Computed values

clean W(110), reaction HfCp(NMe2)3 → C11H22HfN3* + H* (by C-H scission; HfCp(NMe2)3 = (cyclopentadienyl)tris(dimethylamido)hafnium) at a full inhibitor layer of methanethiol (bound by MeSH → CH3S* + ½ H2; 8.1 per nm²), 10 Pa gas pressure, 1.48 nm² cell | transition-state theory on r²SCAN+rVV10 (remark: not checked against measurements; a product has no bond to the surface, and might desorb; with estimated vibrations) | log10 of the net rate per site in s⁻¹ at 150 °C, ignoring competing reactions: -37.5 | log10 of the net rate per site in s⁻¹ at 250 °C, ignoring competing reactions: -31.7 | log10 of the net rate per site in s⁻¹ at 350 °C, ignoring competing reactions: -27.8
amorphous Si3N4 surface with 4.3 NH2 nm⁻² and 4.3 NH nm⁻², reaction N-H* + BCl3 → N-BCl2* + HCl, 10 Pa gas pressure, 1.16 nm² cell | transition-state theory on optB88-vdW//r²SCAN+rVV10 (remark: r2SCAN+rVV10 missed its lab check on sticking probabilities; includes a surface proton's move; its edge-sharing tetrahedra may be unusually reactive; one patch of a glass that a learned potential made; the adsorbed by-product has given its proton to another atom; the slab has a lower form) | log10 of the net rate per site in s⁻¹ at 150 °C, ignoring competing reactions: 3.9 | log10 of the net rate per site in s⁻¹ at 250 °C, ignoring competing reactions: 4.3 | log10 of the net rate per site in s⁻¹ at 350 °C, ignoring competing reactions: 4.3 | log10 of the net rate per site in s⁻¹ at 450 °C, ignoring competing reactions: 4.3
bare TiN(100) slab, reaction [C4H10O3P]* + Ru(dmbd)(CO)3 → [C4H10O3P]Ru(dmbd)(CO)2* + CO (Ru(dmbd)(CO)3 = tricarbonyl(2,3-dimethylbutadiene)ruthenium) at a full inhibitor layer of butylphosphonic acid (bound by BuPO3H2 → PC4H10O3* + ½ H2; 5.6 per nm²), 10 Pa gas pressure, 1.78 nm² cell | transition-state theory on optB88-vdW//r²SCAN+rVV10 (remark: not checked against measurements; from a constrained structure, not a true saddle; the final products' energy is unknown; with estimated vibrations) | log10 of the net rate per site in s⁻¹ at 150 °C, ignoring competing reactions: -86.3 | log10 of the net rate per site in s⁻¹ at 250 °C, ignoring competing reactions: -70.5 | log10 of the net rate per site in s⁻¹ at 350 °C, ignoring competing reactions: -59.7
hydroxylated ZrO2(-111) in the monoclinic phase, with 4.5 bridging OH/nm², reaction O-H* + Ru(tmm)(CO)3 → O-Ru(CO)3(tmm·H)* (Ru(tmm)(CO)3 = tricarbonyl(trimethylenemethane)ruthenium) at a full inhibitor layer of butanal (bound by butanal + H* → C4H9O*; 3.0 per nm²), less one molecule per cell,, 10 Pa gas pressure, 1.33 nm² cell | transition-state theory on r²SCAN+rVV10 (remark: not checked against measurements; from a constrained structure, not a true saddle; the product can fall back, so it assumes a further step that takes 1 s; the true top may be higher; with estimated vibrations) | log10 of the net rate per site in s⁻¹ at 150 °C, ignoring competing reactions: -7.3 | log10 of the net rate per site in s⁻¹ at 250 °C, ignoring competing reactions: -8.5 | log10 of the net rate per site in s⁻¹ at 350 °C, ignoring competing reactions: -9.3